r²SCAN gives Na₃SeF (Pm3̄m, No. 221) a density of 3.09 g/cm³, an energy above competing phases of 17 meV/atom and a cohesive energy of 3.25 eV/atom.
r²SCAN gives InNa₄KO₄ (P4̄2m, No. 111) a density of 3.16 g/cm³ and a cohesive energy of 3.26 eV/atom.
r²SCAN gives TcLi₂N₃ (Cmc2₁, No. 36) a density of 3.52 g/cm³, an energy above competing phases of 182 meV/atom and a cohesive energy of 4.37 eV/atom.
rev-vdW-DF2 predicts that Hf2BiH2 (P-3m1) has a density of 12.34 g/cm³, an energy above competing phases of 169 meV/atom and a states at Fermi level of 0.59 per eV per atom.
r²SCAN gives Ga₂Tc₃Zr (P3̄m1, No. 164) a density of 9.50 g/cm³, a cohesive energy of 5.26 eV/atom and a states at Fermi level of 0.778 per eV per atom.
r2SCAN+rVV10 gives NaScS₂O₈ (C2/m, No. 12) a density of 2.85 g/cm³, an energy above competing phases of -7 meV/atom and a cohesive energy of 5.06 eV/atom.
r2SCAN+D4 predicts that PSCl (Cm, No. 8) has a density of 1.93 g/cm³.
r²SCAN predicts that CuLiSbO₄ (P2/m, No. 10) has a density of 5.28 g/cm³, an energy above competing phases of 69 meV/atom and a cohesive energy of 4.22 eV/atom.
rev-vdW-DF2 predicts that Ba2BiInO6 (Fm-3m) has a density of 7.50 g/cm³ and an energy above competing phases of 6 meV/atom.
r2SCAN+rVV10 gives LiNaPo (P4/nmm, No. 129) a density of 5.00 g/cm³ and a cohesive energy of 2.73 eV/atom.
r2SCAN+rVV10 predicts that K₂GeF₆ (P3̄m1, No. 164) has a density of 3.61 g/cm³, an energy above competing phases of -72 meV/atom and a cohesive energy of 4.30 eV/atom. Experimentally, it has a density of 3.32 g/cm³.
r²SCAN gives Mg2PtSb (Fm-3m) a density of 7.99 g/cm³, a cohesive energy of 3.32 eV/atom and a states at Fermi level of 0.301 per eV per atom.
r2SCAN+D4 gives NbBr₂F₂ (Immm, No. 71) a density of 4.38 g/cm³ and an energy above competing phases of -17 meV/atom.
PBEsol predicts that RuRe₂V₂Si (Cmmm, No. 65) has a density of 12.68 g/cm³ and a states at Fermi level of 0.34 per eV per atom.
rev-vdW-DF2 gives Ga₂MgTe₂ (R3̄m, No. 166) a density of 4.82 g/cm³, an energy above competing phases of 159 meV/atom and a states at Fermi level of 0.44 per eV per atom.
r²SCAN gives Cu₄Th₂Sr₂Si (P3̄m1, No. 164) a density of 6.43 g/cm³, an energy above competing phases of 74 meV/atom, a cohesive energy of 4.20 eV/atom and a states at Fermi level of 0.57 per eV per atom.
r²SCAN predicts that AlOs₃Sc₂ (P6₃/mmc, No. 194) has a density of 11.55 g/cm³, an energy above competing phases of 37 meV/atom, a cohesive energy of 6.49 eV/atom and a states at Fermi level of 0.87 per eV per atom.
r2SCAN+rVV10 predicts that Zr₂Si (I4/mcm, No. 140) has a density of 6.05 g/cm³, an energy above competing phases of -48 meV/atom, a cohesive energy of 6.44 eV/atom and a states at Fermi level of 0.43 per eV per atom. Experiment gives Zr2Si (I4/mcm) a density of 5.99 g/cm³.
r2SCAN+rVV10 gives SnCu₂PbTe₃ (Pnma, No. 62) a density of 6.92 g/cm³, an energy above competing phases of 100 meV/atom and a cohesive energy of 3.34 eV/atom.
r²SCAN predicts that chalcopyrite CuGaTe2 (I-42d) has a density of 5.90 g/cm³, an energy above competing phases of -36 meV/atom and a cohesive energy of 3.16 eV/atom. As measured, it has a density of 5.95 g/cm³ (chalcopyrite, 298 K) and a cohesive energy of 3.239 eV per atom (heat of atomization).
r²SCAN gives Co₃SiP₅ (Pmn2₁, No. 31) a density of 5.14 g/cm³, an energy above competing phases of 81 meV/atom, a cohesive energy of 4.40 eV/atom and a states at Fermi level of 0.33 per eV per atom.
r²SCAN gives Ba3Cu2 (P-6m2) a density of 4.28 g/cm³, a cohesive energy of 2.80 eV/atom and a states at Fermi level of 0.76 per eV per atom.
r²SCAN predicts that NiHf₂Si (Amm2, No. 38) has a density of 10.98 g/cm³, an energy above competing phases of 61 meV/atom, a cohesive energy of 6.21 eV/atom and a states at Fermi level of 0.99 per eV per atom.
r²SCAN predicts that GaO (Imm2, No. 44) has a density of 4.65 g/cm³ and a cohesive energy of 4.57 eV/atom.